Simulation summary

Q: What does r2SCAN give for Hf2Pb (space group P6_3/mmc)?
A: The average volume per atom is 22.2 Å³ per atom.

Task: estimate the r2SCAN+rVV10 result for In4Sb2Se9 (space group P2_1/m).
Answer: bulk modulus B_0 29 GPa

Q: What does r2SCAN+rVV10 give for a neutral Ge-site vacancy in Al2GeTe (space group I-42d)?
A: The M_tot(with vacancy) − M_tot(pristine) is 0.00 Bohr magnetons.

Task: estimate the r2SCAN result for the (11-2) surface of NbWO5 (space group C2/c).
Answer: WF 4.91 eV

Task: estimate the r2SCAN result for Sc2SbSe (space group Pnma).
Answer: bulk modulus B_0 76 GPa

Q: What does a search for surface states (r2SCAN+rVV10) give for BiGaTe (space group Pnma) (remark: may differ on a face or cut of like energy)?
A: The theoretical extent of unoccupied surface states into the band gap is 0.00 eV, the theoretical band gap narrowing due to occupied surface states is 0.00 eV and the theoretical energy range of the band gap covered by surface states is 0.00 eV.

Task: estimate the r2SCAN result for the (110) surface of CaCu4Sn2 (space group I4/mcm).
Answer: surface energy 1.02 J/m^2

Q: What does r2SCAN give for AuPSe (space group Pnma)?
A: The E_form is -0.02 eV atom⁻¹.

Q: What does r2SCAN give for La3Ni3Sn (space group Cmcm)?
A: The G is 15 GPa and the tensile modulus is 41 GPa.

Task: estimate the r2SCAN+rVV10 result for Zr5Sb3 (space group Pnma).
Answer: G 48 GPa and tensile modulus 127 GPa

Task: estimate the r2SCAN result for Sc2Ti2O7 (space group C2/m).
Answer: depth of the hole polaron level 1.92 eV and energy gain upon hole self-trapping 0.692 eV

Task: estimate the r2SCAN result for PbPt2O6 (space group P-31m).
Answer: G 62 GPa and tensile modulus 158 GPa